DFT results

Crystal & Space group & System & measured & Theory & Calculated electronic band gap [eV] \\
\hline
In2Ga2AlSb5 & R3m & +1.5% biaxial strain in the (0001) plane & - & rev-vdW-DF2 & 0.00 \\
CoPt3Ni4Si8 & Cm & - & - & PBEsol & 0.00 \\
2H-AlN & - & - & band gap = 6.2 eV (adamantine, 300 K) & HSE03 & 5.30 \\
hexagonal La₂O₃ & P3̄m1, trigonal & - & band gap = 5.7 eV & HSE06@PBE & 5.71 \\
orthorhombic Ti₃WIrCu₅ & Amm2, orthorhombic & - & - & r2SCAN & 0.00 \\
orthorhombic CaSnTi₂O₆ & Pmm2, orthorhombic & - & - & HSE06 & 3.01 \\
monoclinic AlBN₂ & Cm, monoclinic & (001) in-plane biaxial strain of +0.5% & - & HSE06@PBE & 3.70 \\
hexagonal Ru₆Ge₂Si & P6̄, hexagonal & (0001) in-plane biaxial strain of -0.5% & - & r2SCAN & 0.00 \\